Computed values

- wurtzite gallium(III) nitride (space group No. 186), F incorporated on the N sublattice (F_N), net spin 0 μB at charge +2 and 1 μB at charge +1: DD-r2SCAN (remark: one charge is never the lowest (negative U); such values missed their lab check) vertical photoionization energy (electron release from charge +1) 1.90 eV, vertical emission energy if radiative (hole capture at charge +1) 1.79 eV
- α-aluminium oxide (space group No. 167), Ru incorporated on the Al sublattice (Ru_Al), net spin 1 μB at charge -2 and 2 μB at charge -3, in a metastable form at charge -2: HSE06 (remark: one charge is never the lowest (negative U); such energies were too low in their lab check) vertical photoionization energy (electron release from charge -3) 2.68 eV, vertical emission energy if radiative (hole capture at charge -3) 5.43 eV